Computed values

Formula & Case & Theory & Remark & Result \\
\hline
gaseous CH3SO2 & - & ωB97M-V//ωB97X-D3(BJ) & not checked against measurements & EA_adiab 2.46 eV \\
gaseous AsClBr & name: bromochloroarsenic & r2SCAN-D4//ωB97X-D3(BJ) & not checked against measurements; a ground state's spin is unsure & EA_adiab 1.68 eV; vertical photodetachment energy of the anion 1.79 eV \\
gaseous GeH(tBu) & name: (tert-butyl)hydridogermanium & ωB97M-V//ωB97X-D3(BJ) & not checked against measurements & EA_adiab 0.91 eV \\
gaseous BF3 & name: boron trifluoride & PBE0-D3(BJ)//ωB97X-D3(BJ) & not checked against measurements; the ion is at best metastable & EA_adiab -0.44 eV; vertical photodetachment energy of the anion 1.08 eV \\
gaseous AlMeI2 & name: diiodo(methyl)aluminium & B2GP-PLYP-D3(BJ)//ωB97X-D3(BJ) & not checked against measurements & EA_adiab 1.15 eV; vertical photodetachment energy of the anion 2.12 eV \\
gaseous CH3CH2CH2CH2P(O)OH & - & ωB97M-V//ωB97X-D3(BJ) & not checked against measurements & EA_adiab 1.91 eV \\
gaseous (CH3)3COCO & - & ωB97M-V//ωB97X-D3(BJ) & not checked against measurements & EA_adiab 1.32 eV \\
gaseous Zr(NMe2)4 & name: tetrakis(dimethylamido)zirconium (TDMAZ) & B2GP-PLYP-D3(BJ)//ωB97X-D3(BJ) & not checked against measurements; the ion is at best metastable & EA_adiab -0.56 eV; vertical photodetachment energy of the anion 0.06 eV \\
gaseous Cr(acac)3 & name: tris(acetylacetonato)chromium & ωB97M-V//ωB97X-D3(BJ) & not checked against measurements; a ground state's spin is unsure & EA_adiab 0.41 eV; vertical photodetachment energy of the anion 2.03 eV \\
gaseous Si(iBu)F2 & name: difluoro(isobutyl)silicon & PBE0-D3(BJ)//ωB97X-D3(BJ) & this method's mean absolute error is over its lab check's limit & EA_adiab 1.54 eV \\
gaseous BCl2(OMe2) & name: dichloro(dimethyl ether)boron & ωB97M-V//ωB97X-D3(BJ) & not checked against measurements & adiabatic electron affinity (AEA) with the anion as a loose complex of fragments 2.22 eV \\
gaseous BMe(OSiMe3) & name: methyl(trimethylsiloxo)boron & ωB97M-V//ωB97X-D3(BJ) & not checked against measurements & adiabatic EA with rearrangement of the anion 1.24 eV \\
gaseous AsH2(CF3) & name: (trifluoromethyl)arsine & r2SCAN-D4//ωB97X-D3(BJ) & not checked against measurements; the ion is at best metastable & EA_adiab -0.12 eV; vertical photodetachment energy of the anion 1.29 eV \\
gaseous NiI & name: nickel monoiodide & r2SCAN-D4//ωB97X-D3(BJ) & not checked against measurements; the double hybrid and the other functionals disagree; a ground state's spin is unsure & EA_adiab 1.65 eV \\
gaseous WOBr & name: bromooxotungsten & ωB97M-V//ωB97X-D3(BJ) & not checked against measurements; a ground state's spin is unsure & EA_adiab 1.99 eV; vertical photodetachment energy of the anion 2.12 eV \\
gaseous TiCpMe & name: (cyclopentadienyl)(methyl)titanium & PBE0-D3(BJ)//ωB97X-D3(BJ) & not checked against measurements; a ground state's spin is unsure; more diffuse functions might bind the anion more & EA_adiab 0.33 eV; vertical photodetachment energy of the anion 0.33 eV \\
gaseous BiPh3 & name: triphenylbismuth & PBE0-D3(BJ)//ωB97X-D3(BJ) & not checked against measurements; the ion is at best metastable & EA_adiab 0.05 eV; vertical photodetachment energy of the anion 0.78 eV \\
gaseous MgCp(NHMe) & name: (cyclopentadienyl)(methylamido)magnesium & ωB97M-V//ωB97X-D3(BJ) & not checked against measurements; the ion is at best metastable & EA_adiab -0.10 eV; vertical photodetachment energy of the anion 0.46 eV \\
gaseous MoMe(CO) & name: carbonyl(methyl)molybdenum & ωB97M-V//ωB97X-D3(BJ) & not checked against measurements; a ground state's spin is unsure & EA_adiab 0.80 eV; vertical photodetachment energy of the anion 1.12 eV \\
gaseous SiH3Cl & name: chlorosilane & ωB97M-V//ωB97X-D3(BJ) & the ion is at best metastable & EA_adiab -0.35 eV \\
gaseous IrI & name: iridium monoiodide & r2SCAN-D4//ωB97X-D3(BJ) & not checked against measurements; a ground state's spin is unsure & EA_adiab 2.04 eV \\
gaseous acnac & name: the neutral radical of the 4-methylamino-3-penten-2-onato ligand & B2GP-PLYP-D3(BJ)//ωB97X-D3(BJ) & - & EA_adiab 2.40 eV \\
gaseous ZrCp2Cl & name: chlorobis(cyclopentadienyl)zirconium & ωB97M-V//ωB97X-D3(BJ) & not checked against measurements; a ground state's spin is unsure & EA_adiab 0.48 eV; vertical photodetachment energy of the anion 0.58 eV \\
gaseous GaHMe2 & name: hydridodimethylgallium & B2GP-PLYP-D3(BJ)//ωB97X-D3(BJ) & not checked against measurements; the ion is at best metastable & EA_adiab -0.10 eV; vertical photodetachment energy of the anion 0.61 eV \\